Calculated properties

## SiCl<sub>2</sub>* → SiCl* + Cl* on O-precovered Co/Si-terminated CoSi(100) (10.2 O/nm²), simulation cell of 1.17 nm² in the surface plane
RPBE//rev-vdW-DF2 results
remark: the saddle has no imaginary mode on a rigid slab; the surface itself rearranges; counts from the reactant's rearranged layer; may include a further rebuilding of the surface; the top lies below the separated reactants or products
TS energy shift, covered minus clean surface, gas-referenced: 0.17 eV

## hydroxylated monoclinic (-111) HfO<sub>2</sub> with surface densities of 2.3 × 10¹⁴ cm⁻² terminal OH, 2.3 × 10¹⁴ cm⁻² bridging OH and 2.3 × 10¹⁴ cm⁻² H<sub>2</sub>O, Si atom (in Cl4Si2; bonded to Cl and Si, and to 2 O of the surface) of reacted Si2Cl6 (split into Cl4Si2 (on O) and 2 × Cl (on Hf)), areal coverage of 0.76 per square nanometer
PBEsol ΔSCF on r²SCAN+rVV10 geometries results
remark: not checked against measurements; other products may be lower
chemical shift ΔE<sub>b</sub> of the silicon 2p3/2 binding energy relative to silicon bonded to 3 chlorine atoms and to silicon in Si<sub>2</sub>Cl<sub>6</sub> vapour: -2.03 eV

## zinc-blende ZnS (F-43m), Ti on Zn's site, net spin 1 μB at charge +1 and 2 μB at charge 0
DD-r²SCAN results
remark: such values missed their lab check
structural relaxation energy of the q = +1 state from the atomic positions of the q = 0 state: 0.41 eV
S (q = +1, from the q = 0 geometry): 12
ħω_eff, charge state q = +1, along the +1/0 configuration coordinate: 31 meV
structural relaxation energy of the q = 0 state from the atomic positions of the q = +1 state: 0.40 eV
S (q = 0, from the q = +1 geometry): 12
ħω_eff, charge state q = 0, along the +1/0 configuration coordinate: 31 meV

## a single W adatom on Ru(0001) with Cu in a quarter of its top layer
RPBE results
remark: not checked against measurements; the added element's arrangement is assumed
hopping barrier along the easiest diffusion direction: 1.433 eV

## Si on Ga's site with added H near the interface of SiO2 on the polar faces of GaN, 3.3 Å into the GaN from interface 1, the Ga face, (0001), of GaN against SiO2
r2SCAN results
remark: one site in one model; not checked against measurements
H binding energy at fixed charge state q = 0 (free-atom reference, positive = bound): 1.28 eV
E<sub>b</sub> vs. free H atom (E<sub>F</sub> = E<sub>V</sub> of GaN, positive when bound): 2.71 eV
E<sub>b</sub> vs. free H atom (E<sub>F</sub> = E<sub>v</sub> + E<sub>g</sub>/2 in GaN, > 0 if bound): 1.53 eV
binding energy with respect to free atomic hydrogen for a Fermi level at the GaN conduction-band edge (positive means favourable): 1.28 eV

## bare tetragonal SrTiO3(001), SrO-ended, ordered monolayer of the amine C12H27N (R-NH2 → RNH2*, R = dodecyl), 4.95 × 10¹⁴ molecules/cm², 3 per cell
rev-vdW-DF2 results
remark: not checked against measurements
energy change per molecule on reaction of the gas with the uncoated surface (negative if energy is released): -1.66 eV
area-normalised energy of reaction between the uncoated substrate and the vapour (negative when exothermic): -8.2 eV/nm²

## cubic CaF<sub>2</sub>, substitutional sodium impurity at the calcium site paired with a native fluorine interstitial, charge 0, atom: F with 3 Ca at 2.30 to 2.32 Å, 1 Na at 2.50 Å and 1 F at 2.89 Å, 2.5 Å from the defect
r2SCAN results
net Bader charge on F in the ground state: -0.84 e
defect-induced change in the Bader charge on fluorine: 0.01 e

## the reaction Si3H8* → SiH3SiH2* + SiH3* on Si-terminated NbSi2(10-12) precovered with 9.1 Cl per nm², 1.53 nm² cell
harmonic transition-state theory on r²SCAN+rVV10//rev-vdW-DF2 results
remark: the same calculation in rev-vdW-DF2 missed its lab check on clean surfaces' barriers; the layer has a lower arrangement that the search missed; the surface itself rearranges; the layer rearranges into a higher form than its reference, and a lower one may exist; the search may have missed a lower arrangement of the layer; may include a further rebuilding of the surface; getting through the layer probably has a higher barrier; only an estimate, as no saddle converged
common logarithm of the reaction probability per surface collision from the gas phase at 300 °C, layer blocking not included: -17.5

## the aqueous cleavage of the Si-O bond of Si(OH)3-OB(OH)3⁻ (a cluster model of borosilicate glass) by F⁻ with NH4⁺, 3 further explicit waters, etchant at 1 mol/L, its parts already together, associative path
LC-ωPBE-D3(BJ)/SMD//B3LYP-D4 results
remark: this method missed its lab check
overall free-energy barrier ΔG‡ (25 °C, largest climb from the reactants or any earlier minimum): 54.9 kJ/mol
log10 of the reaction rate per bond in 1/s from the Eyring equation at 25 °C with the preassociated etchant complex at 1 M: 3.2

## clean β-Si<sub>3</sub>N<sub>4</sub>(0001) surface, C atom (in C6H18N3Si; bonded to 2 H and N, and to Si of the surface) of reacted SiH(NMe2)3 (split into C6H18N3Si (on N and Si) and H (on N)), areal coverage of 0.67 per square nanometer
r²SCAN on r²SCAN+rVV10 geometries results
remark: the surface is metastable, as it has a lower form; other products may be lower
net Bader charge of the carbon atom in the ground state: -0.25 e
Bader atomic charge q(C) in the core-hole final state, hole charge counted: -0.98 e
Bader electrons gained by the adsorbate upon core-hole creation (overestimates the charge transfer): 0.24

## wurtzite GaN, iridium interstitial defect, charge 0, spin 1/2, about Cs symmetry, nucleus: Ga with 2 N at 1.85 to 1.88 Å and 1 Ir at 2.21 Å, 2.21 Å from the atom with the most spin
PBEsol on HSE06 geometries results
remark: the isotropic part lacks core polarization
gallium-69 contact hyperfine constant: -41.3 MHz
⁶⁹Ga anisotropic hyperfine parameter b (A∥ = a + 2b): 0.46 MHz

## amorphous 1:3:6 indium-gallium-zinc oxide, nearest metal to an H on metal at interstitial H (charge -1)
r2SCAN results
remark: such values missed their lab check; a learned potential made the glass; some sites include a lasting rearrangement of the glass; most sites probably have a lower form
absolute ⁷¹Ga C_Q (mean of 8 sites where that metal is Ga): 19.1 MHz
smallest absolute ⁷¹Ga NQCC (C_Q) across 8 sites where that atom is Ga: 13.1 MHz
largest absolute ⁷¹Ga NQCC (C_Q) across 8 sites where that atom is Ga: 23.5 MHz
site-to-site variation (1σ) in the magnitude of the ⁷¹Ga nuclear quadrupole coupling constant C_Q among 8 gallium sites: 4.2 MHz

## amorphous 2:3:1 indium-gallium-zinc oxide, In atom (bonded to 6 O; 2.90 Å from the defect) at interstitial H (charge +1; as a hydroxyl; nearest metals Ga at 2.5 Å, Zn at 2.6 Å, Zn at 2.8 Å, In at 2.9 Å and In at 2.9 Å)
HSE06 on r²SCAN geometries results
remark: such values missed their lab check, which had only other elements; a learned potential made the glass
C_Q (e²qQ/h) of ¹¹⁵In: -129 MHz

## InAl3As4 (P-43m), La on In's site, an ordered alloy
HSE06 results
nearest-neighbour La–As distance, charge state 0: 2.84 Å
off-center displacement of La (charge state 0): 0.06 Å

## β-phase ZrF<sub>4</sub>(-111), reaction Zr* + 4 F* + 4 Zn(C2H5)2(g) → Zr vacancy + Zr(C2H5)4(g) + 4 ZnF(C2H5)(g) at a top Zr atom (originally bonded to 6 F), lateral cell area of 1.80 nm²
ωB97M-V//r²SCAN+rVV10 results
remark: r2SCAN+rVV10 missed its lab check on which materials etch
energy change of the overall reaction per etched atom: 7.88 eV

## RuAl (Pm-3m, No. 221), nitrogen interstitial defect, CsCl-type structure, 108-site supercell
r2SCAN results
remark: not checked against measurements
site preference energy relative to N off-centre on a vacant Al site, in the Ru-rich limit: 2.06 eV
formation-energy difference E<sub>f</sub>(off-centre N on vacant Ru site) − E<sub>f</sub>(this configuration), Ru-rich limit: 1.46 eV

## rearranged form of fluorinated wurtzite ZnO(10-10), with F, recoil ejection of O from the surface, 7.915 eV O recoil perpendicular to and away from the surface, site 1.75 Å below the outermost atom, 4 O–Zn surface bonds, cell area 1.34 nm², 0 K, one run
r²SCAN molecular dynamics results
sphere-integrated magnetic moment on the O after 5.63 fs: 0.00 μB
sphere-integrated magnetic moment on the O after 11.93 fs: 0.00 μB
sphere-integrated magnetic moment on the O after 18.26 fs: 0.00 μB
sphere-integrated magnetic moment on the O after 27.92 fs: 1.14 μB
sphere-integrated magnetic moment on the O after 40.06 fs: 1.30 μB
sphere-integrated magnetic moment on the O after 55.95 fs: 1.46 μB

## (110) surface of germanium with one F atop every top-layer Ge atom, etch step (*Ge)(*GeF)GeF2 + F(g) → (*Ge)GeF3 + *GeF• (F• breaking the Ge-Ge chain bond; once the site has reacted with 1 F2), lateral cell area of 1.36 nm²
HSE06-D3(BJ)//r²SCAN+rVV10 with a ωB97M-V cluster correction results
remark: not checked against measurements
reaction energy from the separated reactants to the product: -3.22 eV

## amorphous SiO2 on β-Ga2O3(-201), Si atom (bonded to 4 O at 1.57 to 1.79 Å; 3.3 Å from the defect's centre; 3.6 Å into the amorphous SiO2 from the interface) at an O vacancy (charge +2; 1.3 Å into the amorphous SiO2 from the interface) in a stack
HSE06 ΔSCF results
remark: atoms' shifts narrowly missed their lab check; one small model of the interface; includes a wider rearrangement of the stack; atoms move off their sites; the frozen core made Si's shifts 12% too large in test molecules
Si 2p core-level shift with respect to the mean binding energy in the interior of a-SiO<sub>2</sub> without the defect: 1.38 eV

## wurtzite AlN (P6<sub>3</sub>mc, No. 186), substitutional gold impurity at the aluminum site, total magnetization (μB): 1 for q = -1, 0 for q = -2
r2SCAN results
remark: this method missed its lab check
charge-state transition level (-/2-) referenced to the VBM: 2.31 eV
charge-state transition level (-/2-) under the CBM: 2.60 eV

## N<sub>2</sub> on clean Ta(110), coverage 0.81 × 10¹⁴ cm⁻², molecular state
RPBE results
shortest interfacial N-Ta bond, adsorbate N to substrate Ta: 2.08 Å

## CHCCO(ads) → CHC(ads) + CO(ads) on Rh(100)
harmonic transition-state theory on rev-vdW-DF2 results
remark: this method missed its lab check on barriers
lg(k<sub>fwd</sub>/s⁻¹) at 200 °C: 9.2
lg(k<sub>fwd</sub>/s⁻¹) at 300 °C: 10.0
lg(k<sub>fwd</sub>/s⁻¹) at 400 °C: 10.5
lg(k<sub>rev</sub>/s⁻¹) at 300 °C, site-normalised, unit coverages: 0.5

## MoSi<sub>2</sub> (I4/mmm, No. 139), P trapped at a vacancy of Si
RPBE on rescaled r²SCAN geometries results
remark: not checked against measurements
base-10 logarithm of the number of vacancies per host atom needed to bind half of the phosphorus atoms at 100 °C: -97.3
base-10 logarithm of the number of vacancies per host atom needed to bind half of the phosphorus atoms at 400 °C: -53.9
base-10 logarithm of the number of vacancies per host atom needed to bind half of the phosphorus atoms at 800 °C: -33.7

## interstitial H near the a-La<sub>2</sub>O<sub>3</sub>/a-SiO<sub>2</sub> interface, amorphous SiO<sub>2</sub> layer, 4.2 Å away from interface 1, bonded to 1 oxygen when the charge is +1 and to 1 silicon when it is -1
HSE06 results
remark: one site in one model; its depth differs with its charge
total spin moment in charge state +1: 0.00 μB
shortest bond length of the H atom, to O, charge state +1: 0.956 Å
IAO-based partial atomic charge on H at total charge +1: 0.43 e

## bilayer of GaSe-type Ga2SSe (S-Ga-Ga-Se from the bottom) on PtSe2 in AbC BccB stacking, atomic planes listed from the bottom, A/B/C for anions, layers strained to share one in-plane unit cell
HSE06 on r²SCAN+rVV10 geometries results
remark: not checked against measurements
energy of the valence band top at the Gamma point measured from the vacuum level above: -5.808 eV
contribution of layer 1 from the bottom to the valence band maximum: 100 %
contribution of layer 2 from the bottom to the valence band maximum: 0.00 %
energy of the conduction band bottom at 0.44 of the Γ-to-M distance, measured from the vacuum level above: -3.871 eV
projected weight of the lowest-energy conduction band state on layer 1 from the bottom: 97 %
projected weight of the lowest-energy conduction band state on layer 2 from the bottom: 3 %

## gaseous Te(NH2)(NEt2), name: amido(diethylamido)tellurium
binary-encounter-Bethe (BEB) theory on Hartree-Fock orbitals with an ωB97M-V threshold results
remark: not checked against measurements
electron energy E<sub>max</sub> at peak ionization cross section: 71 eV

## pristine Pt(111), ordered monolayer of the thiol C12H23F3S (R-SH → RS* + ½ H2, R = 12,12,12-trifluorododecyl), 3.75 × 10¹⁴ molecules/cm², 1 per cell
optB88-vdW on rev-vdW-DF2 geometries results
remark: this kind of calculation missed its lab check; such changes were mostly too negative; noisy by about 0.05 eV
work-function modification Δϕ due to the coating: -0.97 eV

## elementary step Ni(CH<sub>2</sub>CHCH<sub>2</sub>)<sub>2</sub>* → Ni(CH<sub>2</sub>CHCH<sub>2</sub>)* + CH<sub>2</sub>CHCH<sub>2</sub>* on NiAl(110) (Al/Ni termination) precovered with 2.1 CH<sub>2</sub>CHCH<sub>2</sub> per nm², simulation cell of 0.94 nm² in the surface plane
RPBE//rev-vdW-DF2 results
transition-state energy relative to the gas-phase reactant: 1.37 eV
TS energy shift, covered minus clean surface, gas-referenced: 0.88 eV

## the reaction AlH2(EtCp)* → AlH2* + (EtCp)* on Al-terminated Ni2Al3(10-11)
r²SCAN+rVV10//rev-vdW-DF2 results
remark: this method puts whole depositions too far uphill; an adsorbate's ring lies on the surface, and has nearly left its metal
ΔE of reaction with adsorbates at infinite separation: -0.40 eV

## thermal (non-plasma) ALD of Ni on Ni(111), a Ni(EtCp)2 half-cycle followed by a N<sub>2</sub>O half-cycle, doses: 10 Pa for 2 s then 100 Pa for 10 s, with 5 s purges
a mean-field microkinetic model on optB88-vdW//rev-vdW-DF2 (worse than guessing on published processes) results
remark: this model missed its lab check; the model has no sink for the precursor's carbon, so any that stays limits growth; no growth of Ni, with solid C favoured; that may be false, as this functional puts deposition too far uphill
net Ni growth per cycle at 100 °C: 0.00 atoms/nm²

## amorphous In-Ga-Zn oxide (In:Ga:Zn = 3:2:1), In atom (with a share of the trapped electrons; neighbours O at 2.08, 2.28, 2.34 and 2.40 Å; nearest metal Ga at 2.79 Å; 4.92 Å from the defect) at interstitial H (charge -1; as a hydroxyl; nearest metals Ga at 2.3 Å, Ga at 2.6 Å, Zn at 2.6 Å, Ga at 2.7 Å and In at 2.9 Å)
LAK ΔSCF on r²SCAN geometries results
remark: not checked against measurements; a learned potential made the glass; it may ionize in a larger cell; metals trap two of the electrons, and in HSE06 such forms are almost never as stable as charge +1; without the cell's charged background, about 0.2 eV higher per unit of positive charge
XPS chemical shift ΔE<sub>b</sub> of the In 3d level relative to its mean in the defect-free film: -0.42 eV

## monoclinic Ga<sub>2</sub>O<sub>3</sub>, substitutional tin impurity at the gallium site paired with a substitutional zinc impurity at the gallium site, charge +1, spin 1/2, on the Ga site with 4 O at a mean 1.84 Å and the Ga site with 6 O at a mean 2.00 Å, about Cs symmetry, nucleus: Ga with 4 O at 1.83 to 1.87 Å, 4.44 Å from the atom with the most spin, mean of 2 alike
r²SCAN on HSE06 geometries results
⁶⁹Ga quadrupolar coupling constant C<sub>Q</sub>: -14.5 MHz
integrated spin magnetization in the atom's Voronoi volume: 0.000 electrons